Calculated properties

formula & space group & system & theory & remark & result \\
\hline
K$_2$AgRhH$_6$ & P$\bar{3}$m1 & - & PBEsol & doubtful & hole conductivity effective mass (directional harmonic mean) 1.124 m₀ \\
Cr$_2$GaC & R3m & - & PBEsol & - & Θ$_D$ (elastic) 658.6 K \\
SrLa$_2$O$_4$ & Fd$\bar{3}$m & - & BLYP & doubtful: it includes the strain energy of another functional's geometry & formation energy per atom -3.4 eV atom⁻¹ \\
Mg$_2$CdZn$_2$Te$_5$ & Imm2 & - & HLE16 & - & hole conductivity effective mass (directional harmonic mean) 0.491 m₀ \\
Sr$_2$Fe$_2$MnCoSi$_4$ & C222 & - & optPBE-vdW & doubtful: it includes the strain energy of another functional's geometry & formation energy per atom -0.4 eV atom⁻¹ \\
SnGe$_3$Si$_6$ & I$\bar{4}$m2 & - & r2SCAN+rVV10+SOC & - & formation energy per atom 0.1 eV atom⁻¹ \\
Zn$_5$S$_4$Te & R3m & - & MACE-MPA-0+D3(BJ) (machine-learned potential) & without LO-TO splitting & highest optical phonon frequency at Γ 341 cm^-1 \\
InGaAlSb$_3$ & C222$_1$ & - & LDA & - & computed band gap E$_g$ 0.2 eV \\
ScSiTe$_3$ & P$\bar{3}$1m & - & HSE06+D3(BJ) & - & second-order elastic constant C$_{13}$ 15.07 GPa; second-order elastic constant C$_{33}$ 44.45 GPa; second-order elastic constant C$_{44}$ 18.30 GPa; Hill-averaged Poisson ratio 0.216 \\
Mg$_3$PBr$_3$ & Pm & - & SCAN & - & formation energy per atom -1.4 eV atom⁻¹ \\
Fr2CuAgTiS4 & C222 & -2% uniaxial strain along [010] & r2SCAN & - & min. optical phonon freq. at Γ (imag. as negative) 23.33 cm^-1; mean clamped-ion dielectric constant 4.933; orientationally averaged refractive index in the long-wavelength limit 2.221 \\
PtMn & R$\bar{3}$m & - & PBEsol & not the ground state; doubtful & electronic density of states near the Fermi level (within about 0.2 eV) 1.271 states/eV per atom; Fermi-surface average of v$_F$ 3.287 10⁵ m/s \\